{"compound": "C2H6 on θ-TaN(0001), clean Ta-terminated slab", "system": "coverage 1.12 per nm², intact", "method": "r²SCAN+rVV10", "remark": "this method missed its lab check; the surface is metastable, as it has a lower form", "energy of adsorption, negative when adsorption is favorable [eV]": -0.28}
{"compound": "vitreous GeSe", "system": "reaction Ge-Ge + H2S → Ge-SH + H-Ge of one molecule with one Ge-Ge bond, at one 2.6 Å bond picked as typical, with the attacked Ge bonded to 3 Se and 1 Ge, and the leaving Ge to 2 Se and 1 Ge at angles of 94° and 103° to the bond, in the product", "method": "r²SCAN+rVV10", "remark": "a learned potential made the glass; the attacked bond doesn't fully break", "QTAIM charge of the attacked Ge center [e]": 0.89, "leaving Ge Bader charge [e]": 0.75, "Bader charge of the sulfur from the molecule [e]": -0.37, "partial charge (Bader) on the transferred H [e]": -0.31}
{"compound": "gaseous In(CF3)2", "system": "name: bis(trifluoromethyl)indium", "method": "G0W0@ωB97X-D3(BJ)//ωB97X-D3(BJ)", "remark": "not checked against measurements", "binding energy of occupied level 13, counted from the highest, with levels of like energy grouped [eV]": 25.9, "binding energy of occupied level 14, counted from the highest, with levels of like energy grouped [eV]": 37.7, "binding energy of occupied level 15, counted from the highest, with levels of like energy grouped [eV]": 40.2}
{"compound": "TaB2", "space_group": "P6/mmm", "system": "Mo migration by the vacancy mechanism, on Ta's site, paired with a vacancy of Ta", "method": "RPBE on r²SCAN geometries", "remark": "the same calculation in r2SCAN missed its lab check", "activation energy of diffusion at a fixed vacancy concentration [eV]": 5.35}
{"compound": "amorphous SnO2", "system": "reaction Sn-O + HBr → Sn-Br + H-O of one molecule with one Sn-O bond, at one 1.98 Å bond picked for a low product, with the attacked Sn bonded to 6 O, and the leaving O to 2 Sn at an angle of 125° to the bond", "method": "PBE0-D3(BJ) on r²SCAN+rVV10 geometries", "remark": "a learned potential made the glass", "calculated electronic gap of the cell at k = 0 before the gas molecule enters [eV]": 2.87}
{"compound": "amorphous GaZnO_x (Ga/Zn = 5/1)", "system": "O atom (neighbours Ga at 1.86 Å (which has 3 O), Ga at 1.87 Å (4 O), Ga at 2.18 Å (4 O); 2.77 Å from the defect) at an O vacancy with one H 2.4 Å away (charge -1; as H on metal; the missing O was bonded to 2 Ga and 1 Zn; the metals nearest to the vacant site are Ga at 1.5 Å, Zn at 1.7 Å, Ga at 2.1 Å, Ga at 2.6 Å and Ga at 2.9 Å)", "method": "HSE06 ΔSCF on r²SCAN geometries", "remark": "not checked against measurements; a learned potential made the glass; metals trap two of the electrons; without the cell's charged background, about 0.2 eV higher per unit of positive charge", "O 1s XPS binding energy shift vs. the mean over O atoms in the defect-free film [eV]": -0.56}
{"compound": "pristine Pd(111)", "system": "surface Pd atom (bonded to 9 Pd, and to C and Ru of the adsorbate; 0.1 Å above the adsorbate-free surface's top heavy atom) beside intact adsorbed Ru(EtCp)2, coverage 0.95 per nm²", "method": "r²SCAN on r²SCAN+rVV10 geometries", "remark": "partly dissociated, with a bond stretched by over 18%", "ground-state Bader charge of Pd [e]": 0.01, "Bader charge of Pd with the core hole (hole charge included) [e]": 0.21}
{"compound": "Ru2Al3", "space_group": "I4/mmm", "system": "Mo migration by the vacancy mechanism, on Ru's site, paired with a vacancy of Ru, rich limits set by the pure elements or spontaneous vacancies, ignoring other compounds", "method": "optB86b-vdW on r²SCAN geometries", "remark": "the same calculation in r2SCAN missed its lab check; an upper bound; diffusion in real samples may be far faster", "Ru-rich activation energy for diffusion via equilibrium vacancies [eV]": 5.18, "Al-rich activation energy for diffusion via equilibrium vacancies [eV]": 3.51}
{"compound": "amorphous SiO2 with 4.1 OH per nm²", "system": "etch step (*O)3Si(OH) + HF(g) + HF(g) → (*O)2SiF(OH) + *OH + HF(g) (HF breaking the Si-O back bond, with a second HF as the proton's relay), at a site where one Si atom starts bonded to O at 1.60, O at 1.63, O at 1.64, O at 1.64 Å, 1.45 nm² cell", "method": "ωB97M-V//r²SCAN+rVV10 with a CCSD(T) cluster correction", "remark": "not checked against measurements; one patch of a glass that a learned potential made; one site of one small amorphous model; the surface is metastable, as it has a lower form", "coadsorption energy of the two molecules before reaction (negative = bound) [eV]": -1.12}
{"compound": "(Al, Ta) co-doped SrZrO3 perovskite (1 Al and 1 Ta on Zr sites per 8 f.u.)", "system": "lowest arrangement found, stress-free, space group P-1, pseudocubic axes a ≤ b ≤ c, single domain at 0 K and fixed strain", "method": "r²SCAN+rVV10 with PBEsol's Born charges and ε∞", "remark": "not checked against measurements", "large-signal permittivity along c over ±1 MV/cm": 47.5, "P_ind along c (E = 1 MV/cm) [μC/cm²]": 4.12, "energy stored per unit volume in a 1 MV/cm field parallel to c [J/cm³]": 2.03}
{"compound": "amorphous InGaO_x (In/Ga = 2/1)", "system": "O atom (bonded to 3 In and 1 Ga; 2.76 Å from the defect) at an O vacancy holding two H (charge +2; as one H on metal and a hydroxyl; the missing O was bonded to 1 In and 2 Ga; nearest metals Ga at 2.0 Å, Ga at 2.1 Å, In at 2.4 Å, In at 3.0 Å and Ga at 3.7 Å)", "method": "DFT-r2SCAN", "remark": "not checked against measurements; a learned potential made the glass; without the cell's charged background, about 0.2 eV higher per unit of positive charge; with the core hole its sign may differ", "O 1s XPS binding energy shift (initial-state approximation) referenced to the mean of all O sites in the defect-free film [eV]": 1.00, "O 1s binding energy shift in the initial-state approximation, relative to the same atom without the defect [eV]": 0.41}
{"compound": "gas-phase ligand exchange BBr3 + Al(N(CH3)2)3 → BBr2N(CH3)2 + Al(N(CH3)2)2Br", "method": "ωB97M-V//ωB97X-D3(BJ)", "remark": "not checked against measurements", "Δ_rH(298 K) [kJ mol⁻¹]": -163.3, "molar Gibbs energy change on reaction at 100 °C and a pressure of 1 bar [kJ mol⁻¹]": -170.1, "molar Gibbs energy change on reaction at 200 °C and a pressure of 1 bar [kJ mol⁻¹]": -171.8, "molar Gibbs energy change on reaction at 300 °C and a pressure of 1 bar [kJ mol⁻¹]": -173.4, "molar Gibbs energy change on reaction at 400 °C and a pressure of 1 bar [kJ mol⁻¹]": -175.0}
{"compound": "baddeleyite-type HfO2", "system": "Ca–vacancy complex (Ca(Hf)–V(O)), charge +1, spin 1/2, on the O site with 3 Hf at a mean 2.08 Å, about C1 symmetry, nucleus: O with 2 Hf at 2.12 to 2.23 Å and 1 Ca at 2.26 Å, with the most spin", "method": "DFT-HSE06", "remark": "this charge is never the stable one", "p-orbital spin population in the atom's PAW sphere [electrons]": 0.661}
{"compound": "aqueous-phase oxidation of Zn(OH)(H2O)2-TeH (a model cluster for ZnTe) with Br2 at the Zn-Te bond", "system": "3 further explicit waters, etchant at 1 mol/L, multistep oxidation", "method": "LC-ωPBE-D3(BJ)/SMD//B3LYP-D4", "remark": "this method missed its lab check; the change with temperature is unreliable; the metal has fewer neighbors than in many solids, so may react far more easily than its film; the metal may hold too few waters; ωB97M-V's barriers on metals are below measured ones", "log₁₀(k_TST/s⁻¹) per bond (80 °C, [etchant] = 1 M)": 9.0}
{"compound": "reaction Ni(CH3CH(CH2)CH3)Cl* → Ni(CH3C(CH2)CH3)Cl* + H* on Al-terminated NiAl(100)", "method": "harmonic transition-state theory on r²SCAN+rVV10//rev-vdW-DF2", "remark": "the same calculation in rev-vdW-DF2 missed its lab check on barriers; the barrier may be too low, as DFT didn't follow the whole path", "base-10 logarithm of the forward reaction rate constant in s⁻¹ at 200 °C": 11.0, "base-10 logarithm of the forward reaction rate constant in s⁻¹ at 300 °C": 11.4, "base-10 logarithm of the forward reaction rate constant in s⁻¹ at 400 °C": 11.6}
{"compound": "single Ge vacancy in the near-interface region of HfO2 on (001)-oriented Ge", "system": "7.5 Å into the Ge from interface 1, the upper (001) face of Ge against HfO2, at a site bonded to 4 Ge", "method": "HISS", "remark": "one site in one model; one charge is only metastable; includes a wider rearrangement of the stack; a nearby site is lower; a lower state of another sort isn't counted; the same calculation in HSE06 missed its lab check", "+1/0 trap level above the germanium valence band edge [eV]": -0.08}
{"compound": "2H-AlN", "system": "C-on-Al substitution (C(Al)), net spin 1 μB at charge 0 and 0 μB at charge -1", "method": "DD-r²SCAN", "configuration coordinate displacement ΔQ for the 0/-1 transition [amu^½ Å]": 1.90, "largest shift in atomic position between the relaxed 0 and -1 charge states [Å]": 0.36}
{"compound": "*CH3CH2OH → *CH3CH2O + *H on Mo(110) predosed with iodine to 5.3 atoms nm⁻²", "system": "1.12 nm² cell", "method": "harmonic transition-state theory on r²SCAN+rVV10//rev-vdW-DF2", "remark": "the same calculation in rev-vdW-DF2 missed its lab check on clean surfaces' barriers; the layer rearranges into a higher form than its reference, and a lower one may exist; any barrier to entering the layer is left out", "log10 of the reactive sticking coefficient at 300 °C, neglecting site blocking by the layer": -0.1}
{"compound": "a-InGaZnO (In:Ga:Zn = 1:3:2)", "system": "O atom (bonded to 2 In and 1 Ga; 3.01 Å from the defect) at an O vacancy (charge +2; the missing O was bonded to 2 Ga and 1 Zn; nearest metals Ga at 1.9 Å, Zn at 2.1 Å, Ga at 2.6 Å, Ga at 3.2 Å and Zn at 3.3 Å)", "method": "DFT-r2SCAN", "remark": "not checked against measurements; a learned potential made the glass; without the cell's charged background, about 0.2 eV higher per unit of positive charge; with the core hole its sign may differ", "O 1s XPS binding energy shift (initial-state approximation) referenced to the mean of all O sites in the defect-free film [eV]": -0.32, "O 1s binding energy shift in the initial-state approximation, relative to the same atom without the defect [eV]": 0.14}
{"compound": "amorphous In-Ga-Zn oxide (In:Ga:Zn = 3:2:1)", "system": "O atom (bonded to 3 In and 2 Zn; to 3 In and 1 Zn without the defect; 3.96 Å from the defect) at an O vacancy holding one H (charge -1; as H on metal; the missing O was bonded to 1 In, 2 Ga and 1 Zn; nearest metals Ga at 1.8 Å, In at 1.9 Å, Ga at 2.3 Å, Zn at 2.3 Å and Ga at 3.5 Å)", "method": "DFT-r2SCAN", "remark": "such values missed their lab check; a learned potential made the glass; metals trap two of the electrons, and in HSE06 such forms are almost never as stable as charge +1", "¹⁷O quadrupole coupling constant (C_Q) [MHz]": 1.61, "electric field gradient asymmetry parameter": 0.29}
{"compound": "amorphous In-Ga-Zn oxide (In:Ga:Zn = 3:1:1)", "system": "Zn atom (bonded to 4 O; 2.32 Å from the defect) at an O vacancy holding two H (charge 0; as two H on metals; the missing O was bonded to 1 In and 2 Ga; nearest metals Ga at 2.0 Å, Ga at 2.2 Å, In at 2.7 Å, In at 3.4 Å and In at 3.6 Å)", "method": "DFT-r2SCAN", "remark": "such values missed their lab check; a learned potential made the glass", "C_Q (e²qQ/h) of ⁶⁷Zn [MHz]": -33.2, "electric field gradient asymmetry parameter": 0.47}
{"compound": "(In, W) co-doped TiO2 in the α-PbO2 structure (2 In and 1 W on Ti sites per 16 f.u.)", "system": "lowest arrangement found, stress-free", "method": "r²SCAN+rVV10", "remark": "this method missed its lab check; the rutile cell can't hold a distortion that may lower it; these methods wrongly put other TiO2 phases below rutile; the α-PbO2-type cell's phonons weren't tested", "energy difference ΔE relative to the rutile structure [meV per formula unit]": -47.2}
{"compound": "amorphous GaZnO_x (Ga/Zn = 1/1)", "system": "Ga atom (bonded to 4 O at 1.83 to 1.90 Å), defect-free, quenched sample 5", "method": "HSE06 on r²SCAN geometries", "remark": "such values missed their lab check; a learned potential made the glass", "⁷¹Ga quadrupolar coupling constant C_Q [MHz]": -8.3}
{"compound": "Ti substituting for Ni at the (011) twin boundary in MnP-type NiSi", "system": "1.51 solute atoms per nm²", "method": "DFT-r2SCAN", "remark": "not checked against measurements", "E_seg at the most stable site vs. the same site type in bulk NiSi (negative if bound) [eV]": -0.38}
{"compound": "AlSc", "space_group": "Pm-3m", "system": "isolated [100] wire in vacuum, 1.08 nm in diameter,, 16 atoms per repeat, as Al8Sc8", "method": "RPBE on rescaled r²SCAN geometries", "remark": "functionals differ widely on its moments; its moments gain little, and may vanish with more k-points", "Fermi-level DOS per atom [states/(eV atom)]": 0.709}
{"compound": "germanium (100)-(2×1) with a single hydrogen on each dimer atom", "system": "etch step I(g) → I (on its neighbour Ge), with the surface's Ge-Ge (the named bond) parted, and Ge-H formed (the first reaction of I• near the Ge-Ge dimer bond of (*Ge)2(*GeH)GeI), 1.28 nm² cell", "method": "RPBE//r²SCAN+rVV10", "remark": "r2SCAN+rVV10 missed its lab check on barriers; a barrierless path may exist; another bond may react more easily; semilocal DFT tends to lower or remove radicals' barriers", "activation energy from the adsorbed state [eV]": 0.22}
{"compound": "silicon (100) surface in the 2×1 reconstruction with one hydrogen atom at each end of every dimer", "system": "etch step (*Si)2(*SiH)SiF + HF(g) → (*Si)(*SiH)SiF2 + *SiH (HF breaking the Si-Si back bond; doped with P; P in place of a subsurface Si, two bonds from the site), 1.18 nm² cell", "method": "RPBE//r²SCAN+rVV10", "remark": "not checked against measurements; a state is metallic, and so sensitive to the k-mesh; for very heavy doping, and the dopant's effect is uncertain by about 0.1 eV", "reaction energy from separated reactants to product [eV]": -0.17}
{"compound": "baddeleyite (ZrO2)", "system": "Cl–H complex (Cl(O)–H(i)), charge +1, spin 1/2, on the O site with 3 Zr at a mean 2.09 Å, about C1 symmetry, nucleus: O with 4 Zr at 2.14 to 2.27 Å, 2.2 Å from the atom with the most spin", "method": "DFT-HSE06", "remark": "this charge is never the stable one", "oxygen-17 hyperfine interaction tensor eigenvalue closest to zero [MHz]": -3.34, "intermediate-magnitude principal value of the ¹⁷O hyperfine tensor [MHz]": 4.25, "largest-magnitude principal value of the ¹⁷O hyperfine tensor [MHz]": 5.94, "core correction A_1c to the ¹⁷O Fermi-contact hyperfine coupling [MHz]": 0.82}
{"compound": "bare Au(111) surface", "system": "band of the antisymmetric Si-C stretch of CH3 bonded to Si (mixed with the rock of CH3 bonded to Si; one mode per cell) at the reacting site after the step SiMe3(NMe2) → SiMe3* + NMe2*, 1.2 nm² cell", "method": "DFT-PBEsol", "remark": "the real surface's full reconstruction is left out; the product may have lower forms", "mean bond length ⟨r⟩ of the stretching bonds [Å]": 1.877}
{"compound": "a-InGaZnO (In:Ga:Zn = 10:1:1)", "system": "O atom (bonded to 3 In; to 3 In and 1 Ga without the defect; 2.55 Å from the defect) at interstitial H (charge +1; as a hydroxyl; nearest metals Ga at 2.4 Å, In at 2.6 Å, In at 2.8 Å, In at 2.9 Å and Zn at 3.2 Å)", "method": "HSE06 on r²SCAN geometries", "remark": "such values missed their lab check; a learned potential made the glass; includes a lasting rearrangement of the glass", "¹⁷O quadrupole coupling constant (C_Q) [MHz]": 5.04}
{"compound": "HBr/fluorinated rutile-GeO2(110) (F_t 5.6 nm⁻², F_br 5.6 nm⁻²)", "system": "coverage 0.93 per nm², intact", "method": "HSE06-D3//r²SCAN+rVV10", "remark": "not checked against measurements; depends on the slab's thickness", "energy of adsorption, negative when adsorption is favorable [eV]": -0.29}
{"compound": "RhSi", "space_group": "Pnma", "system": "Mg-on-Rh substitution (Mg(Rh))", "method": "optB86b-vdW on r²SCAN geometries", "remark": "not checked against measurements", "dissolution energy of Mg with elemental bulk Mg and Rh as reference states [eV]": 1.87}